First-principles data

* amorphous Ga-Zn oxide (Ga:Zn = 5:1), O atom (bonded to 3 Ga; 3.20 Å from the defect) at interstitial H (charge +1; as a hydroxyl; nearest metals Ga at 2.4 Å, Ga at 2.4 Å, Ga at 2.5 Å, Ga at 2.9 Å and Zn at 3.1 Å): r²SCAN (remark: such values missed their lab check; a learned potential made the glass) ¹⁷O quadrupole coupling constant (C_Q) 5.69 MHz, quadrupole asymmetry parameter η 0.41
* bixbyite diindium trioxide, Ga–C complex (Ga_{In}–C_{O}), in its lowest form at each charge: HSE06 (remark: the supercell may bias an open shell's anisotropy; not checked against measurements) formation energy change ΔE_form at the VBM for defect charge +3 and a -1.5% hydrostatic change in cell volume 226 meV, formation energy change ΔE_form at the VBM for defect charge +3 and a +1.5% hydrostatic change in cell volume -248 meV, formation energy shift for q = +3 at E_F = E_V under -2% in-plane biaxial strain on (001), energetically preferred orientation 80 meV, formation energy shift for q = +3 at E_F = E_V under +2% in-plane biaxial strain on (001), energetically preferred orientation -444 meV, change in defect formation energy at -1% strain under uniaxial stress along [110] for charge state +3, most favorable orientation, Fermi level at the VBM -22 meV, change in defect formation energy at +1% strain under uniaxial stress along [110] for charge state +3, most favorable orientation, Fermi level at the VBM -102 meV
* 4H-SiC:In (P63mc, 0.781% of C sites, [In] = 3.8×10²⁰ cm⁻³), periodic array of neutral dopants, site beside 4 Si (hexagonal), at the undoped r2SCAN lattice, site symmetry 3m, no spin-orbit coupling: LAK on r2SCAN geometries (remark: not checked against measurements; another form is close in energy, and other methods may prefer it) calculated doping-induced band gap change between the host-like band edges 0.030 eV
* interstitial H in non-crystalline Ga-Zn oxide of metal ratio Ga:Zn = 1:1, 162-atom sample no. 8: HSE06 + transition-state theory with r2SCAN prefactors (remark: a learned potential made the glass; the activation energy is too high, to judge by measurements) lg(D_0 / cm² s⁻¹), charge state +1, Arrhenius fit over 100–400 °C -2.1
* cubic wolfram [Pm-3n, cubic], Hf diffusing by the vacancy mechanism, on W's site, paired with a vacancy of W: r²SCAN (remark: this method missed its lab check on differences between solutes) Q with thermal equilibrium vacancies 6.94 eV, extrinsic diffusion activation energy (fixed vacancy concentration) 3.18 eV
* CH3O(ads) on Rh(211) with an initial acetylacetonate coverage of 1.7 per nm², 1.78 nm² cell, acac: acetylacetonate: optB88-vdW//rev-vdW-DF2 (remark: the same calculation in rev-vdW-DF2 missed its lab check on clean surfaces) formation energy (gas-phase references: CH4, H2O, H2) 0.29 eV
* alpha-Al2O3 [R-3c], Ir on Al's site, charge +3, spin 3/2, about C3 symmetry, nucleus: O with 3 Al at 1.92 to 2.15 Å and 1 Ir at 1.94 Å, 1.94 Å from the atom with the most spin, mean of 3 alike: DD-PBE0 on HSE06 geometries a_iso(¹⁷O) -2.67 MHz, ¹⁷O anisotropic hfi parameter (A∥ − a)/2 -3.70 MHz, ¹⁷O quadrupolar coupling constant C_Q -4.86 MHz, site spin magnetisation (Voronoi-cell integration) 0.094 electrons
* an O vacancy with added 2 F near the interface of orthorhombic HfO2(100) on amorphous SiO2, 0.3 Å into the orthorhombic HfO2 from interface 1: HSE06 (remark: one site in one model) total spin magnetization in charge state +2 0.00 μ_B
* aluminium arsenide, H–vacancy complex (H_{i}–V_{Al}), in its lowest form at each charge: HSE06 (remark: the spin is unsure; not checked against measurements) V_rel (q = 0) -1.3 Å^3, dE_f/dε for biaxial strain in the (001) plane, tension positive, q = 0 7 meV/%, minimum ∂E_form/∂ε over orientations, uniaxial tension along [110] with lateral relaxation, charge state 0 -13 meV/%, rate of change of the formation energy with uniaxial-stress tensile strain along [110], q = 0, highest value over orientations 20 meV/%
* amorphous HfO2 with 6.7 OH per 100 Å², then with 5.0 OH per 100 Å² replaced by F, recoil ejection of HfF from the surface, kick along the outward normal to the group HfF as a whole with ligands that it shared with its neighbours, which has 5 Hf-O and 1 F-Hf bonds to the surface and whose Hf lies 4.36 Å below the highest atom, 1.19 nm² cell at 0 K: r2SCAN+rVV10 on r2SCAN geometries (remark: not checked against measurements; a learned potential made the glass) E_removal (neutral HfF to infinite separation, unrelaxed) 20.34 eV
* ordered Hf0.5Zr0.5O2 [P2_1, monoclinic], Sr replacing Hf, an ordered alloy: HSE06 (remark: a further charge may be stable) most positive thermodynamically stable charge state 0.00 e, lowest stable charge state q -2 e
* Si–Si hydrolysis of SiH2(OH)-SiH3 (silicon cluster model, aqueous, NH3-assisted), 3 further explicit waters, etchant at 1 mol/L, associative path: PBE0-D3(BJ)/SMD//B3LYP-D4 (remark: this method missed its lab check; the change with temperature is unreliable) common logarithm of the transition-state theory (TST) rate per bond per second in 1 molar etchant at 80 °C 3.6
* amorphous In-Ga-Zn oxide (In:Ga:Zn = 3:2:1), Zn atom (bonded to 5 O; 2.75 Å from the defect) at interstitial H (charge -1; as H on metal; nearest metals In at 1.8 Å, Ga at 2.5 Å, Zn at 2.7 Å, In at 3.0 Å and Ga at 3.1 Å): HSE06 on r2SCAN geometries (remark: such values missed their lab check; a learned potential made the glass; usually not the lowest form at this charge) C_Q(⁶⁷Zn) -23.7 MHz
* SiMe4 adsorbed on bare Pt(111), coverage 0.94 per nm², intact: vdW-DF2 (remark: the same calculation in r2SCAN+rVV10 missed its lab check) adsorption energy (negative if bound) -0.46 eV
* bare GaN(10-10), ordered monolayer of the phosphonic acid C2H7O3P (R-PO(OH)2 → RPO3H* + H*, R = ethyl, H* on a surface anion), 4.06 molecules per nm², 2 per cell: r2SCAN+rVV10 on rev-vdW-DF2 geometries (remark: not checked against measurements; protons moved, so the layer isn't quite the equation's product) energy of reaction per attached molecule starting from the unfunctionalised substrate and the gas (negative if downhill) -4.77 eV
* Sb at the Σ7 (321)[-111] symmetric tilt grain boundary in bcc Mo, one solute atom per 0.93 nm²: GGA-PBEsol (remark: the same calculation in r2SCAN missed its lab check) segregation energy at the preferred site with respect to the substitutional position in bulk Mo (negative = exothermic) -0.99 eV
* zinc-blende ZnSe [F-43m], N on Se's site, charge -1, Td symmetry, local vibrational mode: the only one, 3-fold degenerate: RPBE at r2SCAN's lattice harmonic frequency calculated in the 64-atom host supercell with one k-point 531 1/cm
* free-standing wz-AlN(10-10) (bulk space group P6_3mc, thickness of 6 cation layers), 3×2 cell, bare, doped with 1 Lu for Al per 92 Å² cell, dopants in the second cation layer: r2SCAN+rVV10 (remark: not checked against measurements) solution energy (taking up rock-salt LuN and giving off wurtzite AlN) 1.452 eV per Lu, ΔE_vac(doped) − ΔE_vac(undoped) with ΔE_vac taken as dopant-side face minus far face -0.20 eV
* pristine Cu2O (111) facet, surface Cu atom (bonded to O, and to Cl of the adsorbate; 0.6 Å below the adsorbate-free surface's top heavy atom) beside intact adsorbed SiMe3Cl, coverage 0.81 per nm²: HSE06 ΔSCF on r2SCAN+rVV10 geometries (remark: its lab check passed, but had no case like this; another termination may be more stable; the surface is metastable, as it has a lower form; includes a rearrangement of the slab; at best metastable, as a reacted form is lower; less sure for a transition metal in a compound) Cu 2p3/2 BE shift from the substrate signal 0.40 eV
* diffusion of the pair of substitutional C and a vacancy on N sites along the Σ5 (210)[001] symmetric tilt grain boundary in rock-salt TiN: GGA-PBEsol (remark: not checked against measurements) defect segregation energy with respect to bulk TiN (negative = bound) -0.03 eV
* h-boron nitride, C–C complex (C_{N}–C_{N}), at the measured lattice, charge -1, spin 1/2, about C2v symmetry, nucleus: B with 2 N at 1.45 to 1.46 Å and 1 C at 1.50 Å, 1.5 Å from the atom with the most spin, mean of 2 alike: r2SCAN on HSE06 geometries (remark: in a test radical the isotropic part was over 25% off the all-electron value) isotropic ¹¹B hyperfine coupling constant -8.04 MHz, dipolar hyperfine coupling T of ¹¹B (A∥ = a_iso + 2T) 2.70 MHz
* a-In–Ga–Zn–O with cation ratio In:Ga:Zn = 2:3:1, Ga atom (bonded to 5 O; 3.58 Å from the defect) at interstitial H (charge -1; as H on metal; nearest metals Zn at 1.6 Å, Zn at 1.8 Å, In at 2.6 Å, Ga at 3.1 Å and Ga at 3.4 Å): r²SCAN (remark: not checked against measurements; a learned potential made the glass; usually not the lowest form at this charge; includes a lasting rearrangement of the glass; without the cell's charged background, about 0.2 eV higher per unit of positive charge; with the core hole its sign may differ) Ga 1s binding energy shift without final-state effects, relative to the Ga average in the defect-free film -0.05 eV, initial-state contribution to the Ga 1s binding energy shift, referenced to the same atom with no defect present 0.10 eV
* amorphous In-Ga oxide (In:Ga = 2:1), In atom (bonded to 6 O at 2.07 to 2.55 Å), defect-free, quenched sample 7: r²SCAN (remark: such values missed their lab check, which had only other elements; a learned potential made the glass) ¹¹⁵In quadrupole coupling C_Q (eQV_zz/h) -281 MHz, quadrupole asymmetry parameter η 0.54
* orthorhombic Sb2Se3 [Pnma], vanadium (V, which isn't a vacancy) on Sb's site, on the 4c site with 5 Se neighbours at a mean 2.84 Å: r2SCAN+rVV10 with HSE06 band edges (remark: a charge may not be stable; a further charge may be stable; this method missed its lab check) most positive thermodynamically stable charge state 2 e